Task: estimate the ωB97M-V//ωB97X-D3(BJ) result for the gas-phase dissociation GeCl(NMe2)2 → GeCl(NMe2) + NMe2 (remark: not checked against measurements).
Answer: bond dissociation energy (BDE) at 0 K 0.86 eV

Q: What does PBEsol give for C1 (CaF2-type) CoSi2 with B substituted on Si sites at the Σ11 (113)[1-10] symmetric tilt grain boundary (one solute atom per 0.94 nm²) (remark: not checked against measurements)?
A: The E_seg at the most stable segregation site, relative to a substitutional site in bulk CoSi2 (negative if bound) is -1.24 eV.

Q: What does r2SCAN+rVV10 give for P21/c ZrO2 co-doped with 6.25% La and 6.25% Gd on the cation sublattice, charge-compensated by vacancies on 3.12% of O sites (stress-free, one quasi-random Zr28La2Gd2O62 cell) (remark: not checked against measurements)?
A: The ⟨ε_∞⟩ is 4.78.

Task: estimate the PBEsol result for nickel substituting for silicon in RuSi (Pm-3m, No. 221) (remark: it's magnetic in only some functionals).
Answer: Ni defect site moment along the supercell's total magnetic moment 0.00 μB

Q: What does harmonic transition-state theory on rev-vdW-DF2 give for cleavage of iodine from surface-bound SiBr2I, with SiBr2 and I both staying adsorbed, on TaSi2(10-12) terminated by silicon (remark: this method missed its lab check on barriers; the surface itself rearranges)?
A: The log10 k_b (s⁻¹ per site, unit coverages) at 300 °C is 8.9.

Task: estimate the HSE06-D3//r2SCAN+rVV10 result for ZrCl4 adsorbed on bare GaAs(110) (coverage 0.74 per nm², intact) (remark: the same calculation in r2SCAN+rVV10 missed its lab check).
Answer: adsorbate binding energy E_b (more negative = stronger binding) -1.57 eV

Task: estimate the rev-vdW-DF2 result for the reaction CH3NH* → CH3* + NH* on Si-terminated PtSi(011) (axes b < a < c) (remark: not checked against measurements; the surface itself rearranges).
Answer: reaction energy E_rxn, non-interacting separate adsorbates -0.01 eV

Task: estimate the HSE06 result for arsenic substituting for tellurium in rhombohedral Bi2Te3 (R-3m, No. 166) (on the 6c site with 3 Bi + 2 Te neighbours at a mean 3.36 Å, with the pure elements as reservoirs) (remark: not checked against measurements).
Answer: defect formation energy E^f for a mid-gap Fermi level 0.77 eV, most stable charge state with the Fermi level at midgap -1 e and defect formation energy ΔH_D,q (q = -1, E_F = E_V) 1.19 eV

Q: What does ωB97M-V without VV10//ωB97X-D3(BJ) give for gaseous ZrCp2Cl (name: chlorobis(cyclopentadienyl)zirconium)?
A: The permanent electric dipole moment is 3.39 D.

Q: What does scalar-relativistic ωB97M-V give for a pair of neutral H and Cr atoms in vacuum (lowest electronic state found, relative to the separate atoms) (remark: not checked against measurements)?
A: The interatomic potential energy U(r) at r = 1.2 Å is -0.279 eV and the interatomic potential energy U(r) at r = 1.3 Å is -1.278 eV.

Q: What does spin-polarized r2SCAN+rVV10 on geometries relaxed without spin give for a short-circuited Ta(001)/Hf0.5Zr0.5O2(001)/Ta(001) capacitor with the film in the ferroelectric Pca2_1 phase (8 cation planes thick, ordered alloy, bcc Ta strained to fit the film, abrupt single-domain model, polarization counted from cubic fluorite) (remark: the same calculation in HSE06 missed its lab check)?
A: The electron Schottky barrier height with polarization pointing away from the interface is 1.39 eV, the electron Schottky barrier height with polarization pointing toward the interface is 1.03 eV, the hole barrier height for polarization directed away from the interface is 3.21 eV and the hole Schottky barrier height with polarization pointing toward the interface is 3.57 eV.

Task: estimate the r2SCAN+rVV10 result for a substrate-free Hf0.5Zr0.5O2 film 8 cation layers thick, cut parallel to the (100) plane of the tetragonal P42/nmc crystal (indexed on a 3.6 × 3.6 × 5.2 Å cell, Hf and Zr in alternate planes, with 4 H2O taken up on each face per 37 Å² cell) (remark: not checked against measurements).
Answer: mean cation Bader charge Q_B in cation layer 1 from the surface, averaged over the upper and lower faces 2.66 e, mean cation Bader charge Q_B in cation layer 2 from the surface, averaged over the upper and lower faces 2.69 e, mean cation Bader charge Q_B in cation layer 3 from the surface, averaged over the upper and lower faces 2.68 e and mean cation Bader charge Q_B in cation layer 4 from the surface, averaged over the upper and lower faces 2.68 e

Q: What does PBE0-D3(BJ)//ωB97X-D3(BJ) give for gas-phase MoOF4 fragmenting into MoF4 and atomic oxygen (remark: not checked against measurements)?
A: The bond dissociation energy (BDE) at 0 K is 5.63 eV.

Task: estimate the ωB97M-V//ωB97X-D3(BJ) result for the gas-phase dissociative ionization e⁻ + Zn(NH2)2 → Zn(NH2) + NH2⁺ + 2 e⁻ (remark: not checked against measurements).
Answer: thermochemical threshold at 0 K 14.76 eV

Task: estimate the ωB97M-V//ωB97X-D3(BJ) result for the gas-phase ion-pair formation e⁻ + GaMe2(NMe2) → GaMe2⁺ + NMe2⁻ + e⁻ (remark: not checked against measurements).
Answer: thermochemical threshold at 0 K 8.82 eV

Q: What does r2SCAN+rVV10 give for perovskite BaZrO3 ((001) film at -1% biaxial strain, space group I4/mcm) (remark: not checked against measurements)?
A: The average distance from Ba to its bonded neighbors is 2.932 Å, the shortest bond distance involving barium is 2.838 Å, the effective co-ordination number of barium is 11.5, the largest deviation of Ba from its ideal lattice site is 0.00 Å, the average distance from Zr to its bonded neighbors is 2.092 Å and the shortest bond distance involving zirconium is 2.084 Å.